First-principles data

[r²SCAN+rVV10] monoclinic CsHg5Cl11 [C2/m]: Cs 5p orbital occupancy per atom = 6.0, VBM-referenced center of mass of the occupied Cs 5p partial DOS = -5.81 eV, Hg 5d orbital occupancy per atom = 9.9, VBM-referenced center of mass of the occupied Hg 5d partial DOS = -5.29 eV, Cl 3p orbital occupancy per atom = 5.6, VBM-referenced center of mass of the occupied Cl 3p partial DOS = -1.53 eV
[r²SCAN] C49 ZrSi2: interband ε_2 averaged over 800–2500 nm = 26
[r²SCAN+U] rhombohedral Ni2ScSnO6 [R3]: mean atomic volume = 10.7 A^3/atom
[r²SCAN+U] Mg4FeO5 [P-1]: volume dependence of the magnetic moment, ∂ln m/∂ln V = 0.05, incompressibility K = 168 GPa [measured: Mg0.8Fe0.2O (alloy, rock-salt, Fm-3m): bulk modulus 158 GPa (300 K, isothermal, second-order Birch-Murnaghan fit, X-ray diffraction)]